Simulation summary

HSE run on Li3Nb2VCo3Al3 (Imm2, no. 44) finished: crystal density = 5.772 g cm⁻³, mean NN distance = 2.482 angstrom, a-axis lattice constant = 4.120 angstrom, cell length b = 12.35 angstrom, unit cell dimension c = 5.829 angstrom, mean interatomic distance between niobium and its 8 nearest neighbouring atoms = 2.548 angstrom
r²SCAN run on Pd7Hg (Fm-3m) finished: crystal density = 12.65 g cm⁻³, mean NN distance = 2.799 angstrom, a-axis lattice constant = 7.917 angstrom, ⟨dNN⟩ (Hg site, 12-fold coordination) = 2.799 angstrom
r²SCAN run on Pb6S3Se2Te (P3m1, no. 156) finished: crystal density = 6.324 g cm⁻³, mean NN distance = 2.917 angstrom, a-axis lattice constant = 5.181 angstrom, unit cell dimension c = 18.36 angstrom, ⟨dNN⟩ (Pb site, 4-fold coordination) = 2.975 angstrom
r²SCAN run on B4AsP3 (Cm, no. 8) finished: crystal density = 3.611 g cm⁻³, mean NN distance = 1.969 angstrom, a-axis lattice constant = 12.10 angstrom, cell length b = 3.232 angstrom, unit cell dimension c = 5.600 angstrom, β (conventional cell) = 117.5 °
r²SCAN run on NbRh2Pt (P4/mmm) finished: crystal density = 13.84 g cm⁻³, mean NN distance = 2.746 angstrom, a-axis lattice constant = 3.931 angstrom, unit cell dimension c = 3.835 angstrom, ⟨dNN⟩ (Rh site, 12-fold coordination) = 2.757 angstrom
r²SCAN run on Cd2Hg2SeS3 (C2, no. 5) finished: crystal density = 6.267 g cm⁻³, mean NN distance = 2.563 angstrom, a-axis lattice constant = 13.35 angstrom, cell length b = 5.963 angstrom, unit cell dimension c = 5.960 angstrom, β (conventional cell) = 116.5 °
GGA-PBEsol run on Au2ZnSiSe2Te2 (C2) (remark: doubtful) finished: crystal density = 7.434 g cm⁻³, mean NN distance = 2.441 angstrom, a-axis lattice constant = 13.26 angstrom, cell length b = 6.114 angstrom, unit cell dimension c = 5.285 angstrom, β (conventional cell) = 110.1 °
r²SCAN run on Sr2NiAgSi6 (Amm2, no. 38) finished: crystal density = 4.598 g cm⁻³, mean NN distance = 2.532 angstrom, a-axis lattice constant = 6.116 angstrom, cell length b = 6.077 angstrom, unit cell dimension c = 9.918 angstrom, mean interatomic distance between silver and its 5 nearest neighbouring atoms = 2.583 angstrom
GGA-PBEsol run on Li3HF2 (C2/c, no. 15) finished: crystal density = 2.061 g cm⁻³, mean NN distance = 1.993 angstrom, a-axis lattice constant = 4.911 angstrom, cell length b = 8.498 angstrom, unit cell dimension c = 4.900 angstrom, β (conventional cell) = 109.5 °
r²SCAN run on CdMgS2 (Pmn21, no. 31) finished: crystal density = 3.478 g cm⁻³, mean NN distance = 2.471 angstrom, a-axis lattice constant = 4.080 angstrom, cell length b = 8.154 angstrom, unit cell dimension c = 5.765 angstrom, ⟨dNN⟩ (Mg site, 4-fold coordination) = 2.454 angstrom
HSE run on LuScGe2O7 (C2) finished: crystal density = 5.556 g cm⁻³, mean NN distance = 1.818 angstrom, a-axis lattice constant = 6.722 angstrom, cell length b = 8.839 angstrom, unit cell dimension c = 4.909 angstrom, β (conventional cell) = 102.1 °
GGA-PBEsol run on Hg4STe3 (C2/m, no. 12) finished: crystal density = 9.940 g cm⁻³, mean NN distance = 2.850 angstrom, a-axis lattice constant = 13.84 angstrom, cell length b = 4.140 angstrom, unit cell dimension c = 7.209 angstrom, β (conventional cell) = 99.96 °
r²SCAN run on CaMg2Zn3 (P4/mmm, no. 123) finished: crystal density = 4.042 g cm⁻³, mean NN distance = 2.877 angstrom, a-axis lattice constant = 3.415 angstrom, unit cell dimension c = 10.04 angstrom, d_avg (Zn site to first-shell neighbours) = 3.090 angstrom
r²SCAN run on La2AuCu (Fm-3m) finished: crystal density = 8.683 g cm⁻³, mean NN distance = 3.221 angstrom, a-axis lattice constant = 7.440 angstrom, ⟨dNN⟩ (Au site, 8-fold coordination) = 3.221 angstrom
r²SCAN run on Al5N2Sb3 (Imm2, no. 44) finished: crystal density = 4.463 g cm⁻³, mean NN distance = 2.153 angstrom
r²SCAN+rVV10 run on TiVS2Te2 (P-6m2, no. 187) finished: crystal density = 5.169 g cm⁻³, mean NN distance = 2.578 angstrom, a-axis lattice constant = 3.452 angstrom, unit cell dimension c = 13.02 angstrom, ⟨dNN⟩ (V site, 6-fold coordination) = 2.680 angstrom